Q: What does HSE06 give for substitutional Ni on the Pt site in ZrPtSi (P63mc) (site fraction 1/12)?
A: The D(E) averaged from about 0.4 eV below to about 0.4 eV above EF is 0.194 states/eV per atom.

Q: What does r²SCAN give for MgCu6Zn6 (P6/mmm)?
A: The atomic volume is 14 Å³ per atom.

Q: What does PBEsol+DMFT give for Ir substituting for Co (site 1 of 3) in Rh2Co5 (R-3m) (20% Ir)?
A: The largest long-lived d-shell local moment in the paramagnetic state is 0.867 μ_B and the largest instantaneous d-electron local moment is 1.676 μ_B.

Task: estimate the HSE06 result for Cd substituting for In (site 4 of 5) in In5Ga2As7 (Cm) (1 in 15) (remark: doubtful: it includes the strain energy of another functional's geometry).
Answer: substitutional energy 1.1 eV

Q: What does HSE06 give for a neutral S vacancy in a sheet of GeS (32-atom supercell, Ge-rich conditions) (remark: doubtful: it includes the strain energy of another functional's geometry)?
A: The defect formation enthalpy ΔHf is 2.0 eV.

Task: estimate the PBEsol result for a neutral Pd vacancy (site 1 of 3) in Ba2MgPd4Sb3 (P-4m2) (40-atom cell, from the pure elements).
Answer: defect formation enthalpy ΔHf 1.1 eV

Q: What does r²SCAN give for a neutral Ta-on-V antisite in Ta2V3W (R-3m) (24-atom cell, from the pure elements)?
A: The defect formation enthalpy ΔHf is 0.6 eV.

Task: estimate the PBEsol+DMFT result for Fe9S8 (Fm-3m).
Answer: largest long-lived d-shell local moment in the paramagnetic state 1.228 μ_B, largest instantaneous d-electron local moment 2.069 μ_B and mass enhancement m*/m 2.724

Q: What does HISS give for the (100) surface plane of K2PtAs2 (Cmcm) (d_slab = 6.3 Å)?
A: The calculated lowest direct bandgap is 1.074 eV.

Q: What does LDA+U+SOC give for trirutile NiTa2O6?
A: The calculated largest spacing between adjacent energy levels near the Fermi level is 2.623 eV and the calculated highest occupied to lowest unoccupied eigenvalue gap is 2.623 eV.

Q: What does PET-OMat-S (machine-learned potential) give for the (110) surface of LaSc5Rh4 (P4/mmm) (9.1 Å film)?
A: The surface energy is 1.2 J/m2.

Task: estimate the HSE06 result for a neutral Zr vacancy in YZrSb (I4/mmm) (30-site supercell, all Δμ = 0 relative to the elemental phases) (remark: doubtful: it includes the strain energy of another functional's geometry).
Answer: defect formation enthalpy ΔHf 1.3 eV

Q: What does PBEsol+U give for the (11-20) surface plane of CrN2 (P-6m2) (d_slab = 9.4 Å) (remark: doubtful: it includes the strain energy of another functional's geometry)?
A: The surface energy is 1.9 J/m2.

Q: What does r2SCAN+SOC give for the (110) surface plane of CsCl-type ScAu (d_slab = 14.2 Å)?
A: The calculated electronic band gap is 0.0 eV.
Measurements on bulk ScAu (CsCl type, Pm-3m) find a band gap of 0 eV (a metal, no gap).

Task: estimate the PBEsol result for LuY2Fe6Co3 (R-3m).
Answer: net magnetic moment μ 1.3 μ_B/atom

Task: estimate the PBEsol result for In3Te (R-3m).
Answer: D(E) averaged from about 0.4 eV below to about 0.4 eV above EF 0.416 states/eV per atom

Task: estimate the HSE06 result for the (010) surface of K3Na2I5 (Immm) (10.3 Å film).
Answer: CBM depth below vacuum 1.6 eV

Q: What does r²SCAN give for a neutral Ti-on-Te antisite (next to 3 Hf) in a sheet of Hf2TiTe6 (27-atom cell, from the pure elements)?
A: The defect formation enthalpy ΔHf is 4.0 eV.

Task: estimate the vdW-DF3-opt1 result for Hf4Zr2TiN7 (R3m).
Answer: D(E) averaged from about 0.4 eV below to about 0.4 eV above EF 0.339 states/eV per atom

Task: estimate the PET-OMAD-S (machine-learned potential) result for the (10-10) surface plane of Mg2YPd4Al (R-3m) (d_slab = 3.9 Å).
Answer: surface energy 1.3 J/m2

Task: estimate the PBEsol result for substitutional N on the C site in YRhBC (P4/nmm) (site fraction 1/8).
Answer: substitutional energy -3.0 eV

Q: What does PET-OMAD-S (machine-learned potential) give for substitutional Ag on the Zr site in Al4Zr2C5 (R-3m) (site fraction 1/6)?
A: The substitutional energy is 6.3 eV.

Q: What does r2SCAN+SOC give for MgYAu2 (P4/mmm)?
A: The atomic volume is 20 Å³ per atom.

Task: estimate the PBEsol result for Na6MgSn2 (C2/m).
Answer: lowest ω_opt(Γ) (< 0 if imaginary) 41.56 1/cm

Task: estimate the HISS result for a slab cut parallel to the (110) plane of CdZnS2 (t_film ≈ 10 Å, surface ∥ parent {21-30}_hex).
Answer: VBM depth below vacuum 6.9 eV

Q: What does r²SCAN give for Ag substituting for Cu (next to 10 Cu and 2 Rh) in RhCu8 (I4/mmm) (1 in 24)?
A: The substitutional energy is 0.6 eV.

Q: What does LDA give for substitutional Mo on the Ag site in wurtzite-stannite Ag2HgSnSe4 (site fraction 1/8) (remark: doubtful: the moment doesn't fit the electron count, so bands are partly filled on this k-mesh)?
A: The net μ_spin per cell is 0.814 μ_B and the largest atomic spin magnetic moment is 0.453 μ_B.

Task: estimate the r²SCAN result for the (10-10) surface plane of Hf3Zr3AuSb2 (P-62m) (d_slab = 6.7 Å).
Answer: E_vac − EF 4.0 eV

Task: estimate the PET-OMat-S (machine-learned potential) result for SrCaSi2N2 (P21/m).
Answer: atomic volume 17 Å³ per atom

Task: estimate the HSE06 result for substitutional N on the O site (site 5 of 8) in Hf2SnGeO8 (Pm) (site fraction 1/16) (remark: doubtful: it includes the strain energy of another functional's geometry).
Answer: substitutional energy 5.5 eV

Task: estimate the MACE-MPA-0 (machine-learned potential) result for RuIrCu (P4/nmm).
Answer: formation energy from the elements 0.0 eV per atom

Q: What does r²SCAN give for a neutral S vacancy in Zr4P3S (R-3m) (32-atom simulation cell)?
A: The D(E) averaged from about 0.4 eV below to about 0.4 eV above EF is 0.469 states/eV per atom.